Computed values

Compound & Symmetry & Case & Theory & Remark & Energy to exchange two nearby atoms [eV] \\
\hline
Ti3SiN & Cmcm & Si and Ti on each other's sites, charge: 0 & DFT-r2SCAN & - & 5.31 \\
Ge2RhY & #71 & pair of Ge_Rh and Rh_Ge antisite defects, charge: 0 & DFT-r2SCAN & - & 1.76 \\
PdSr4Tl3 & #123 & pair of Pd_Tl and Tl_Pd antisite defects, charge: 0 & DFT-r2SCAN & - & 0.45 \\
BaPd & #63 & pair of Ba_Pd and Pd_Ba antisite defects, charge: 0 & DFT-r2SCAN & - & 4.37 \\
SrN & C2/m & N and Sr on each other's sites, charge: 0 & DFT-r2SCAN & ends as another defect, in which an exchanged atom lies far from the site that it was given & 6.02 \\
HgWO4 & C2/c & Hg and W on each other's sites, charge: 0 & DFT-r2SCAN & ends as another defect, in which an exchanged atom lies far from the site that it was given & 3.28 \\
O2Te & #15 & pair of O_Te and Te_O antisite defects, charge: 0 & r2SCAN+rVV10 & - & 5.75 \\
AgAl4Ba2Ga3 & #115 & pair of Ag_Ga and Ga_Ag antisite defects, charge: 0 & DFT-r2SCAN & - & -0.05 \\
C2Ca & #139 & pair of C_Ca and Ca_C antisite defects, charge: 0 & DFT-r2SCAN & ends as another defect, in which an exchanged atom lies far from the site that it was given & 7.11 \\
Au2Nb & #191 & pair of Au_Nb and Nb_Au antisite defects, charge: 0 & DFT-r2SCAN & - & 2.65 \\
Ag2MgSiTe4 & #121 & pair of Ag_Mg and Mg_Ag antisite defects, charge: 0 & r2SCAN+rVV10 & - & 0.10 \\
orthorhombic CuGeO3 & - & pair of Cu_Ge and Ge_Cu antisite defects, charge: 0 & r2SCAN+rVV10 & - & 2.17 \\
CdGe2Y2 & #127 & pair of Cd_Ge and Ge_Cd antisite defects, charge: 0 & DFT-r2SCAN & - & 1.81 \\
AsPO5 & P212121 & O and P on each other's sites, charge: 0 & DFT-r2SCAN & ends as another defect, in which an exchanged atom lies far from the site that it was given & 11.81 \\
O12WY6 & #148 & pair of W_Y and Y_W antisite defects, charge: 0 & DFT-r2SCAN & - & 2.01 \\
AlScYZn & #216 & pair of Al_Zn and Zn_Al antisite defects, charge: 0 & DFT-r2SCAN & - & 0.02 \\
YZnPO & R-3m & Y and Zn on each other's sites, charge: 0 & DFT-r2SCAN & - & 4.77 \\
CaN2Ti & #59 & pair of Ca_Ti and Ti_Ca antisite defects, charge: 0 & DFT-r2SCAN & - & 3.04 \\
BaZnO2 & P3121 & Ba and Zn on each other's sites, charge: 0 & DFT-r2SCAN & ends as another defect, in which an exchanged atom lies far from the site that it was given & 3.03 \\
Fe3Ge & Fm-3m & Fe and Ge on each other's sites, charge: 0 & DFT-r2SCAN & - & 0.28 \\
Al4Ga2O9 & #165 & pair of Al_Ga and Ga_Al antisite defects, charge: 0 & DFT-r2SCAN & - & 0.02 \\
HfZr3O8 & P1 & Hf and Zr on each other's sites, charge: 0 & DFT-r2SCAN & - & 0.00 \\
Mg7NiO8 & #123 & pair of Mg_Ni and Ni_Mg antisite defects, charge: 0 & r2SCAN+U & - & 0.05 \\
CHf2In MAX phase & #194 & pair of Hf_In and In_Hf antisite defects, charge: 0 & DFT-r2SCAN & - & 5.21 \\
GeO6Se2 & #14 & pair of O_Se and Se_O antisite defects, charge: 0 & DFT-r2SCAN & ends as another defect, in which an exchanged atom lies far from the site that it was given & 4.53 \\
olivine-type CaGeMgO4 & - & pair of Ca_Mg and Mg_Ca antisite defects, charge: 0 & DFT-r2SCAN & - & 0.79 \\
monoclinic LaO4Ta & - & pair of La_Ta and Ta_La antisite defects, charge: 0 & DFT-r2SCAN & - & 3.19 \\
CaFe3O13P3 & #11 & pair of Ca_Fe and Fe_Ca antisite defects, charge: 0 & r2SCAN+U & - & 2.24 \\
Pt3Si4Sr2Zn & #115 & pair of Pt_Zn and Zn_Pt antisite defects, charge: 0 & DFT-r2SCAN & - & -0.26 \\
Ge3Pr2Zn6 & #189 & pair of Ge_Zn and Zn_Ge antisite defects, charge: 0 & DFT-r2SCAN & - & 0.91 \\
FeV3 & #223 & Fe–V exchange defect, charge: 0 & DFT-r2SCAN & - & 0.81 \\
trirutile O6V2W & - & V–W exchange defect, charge: 0 & r2SCAN+U & - & 0.85 \\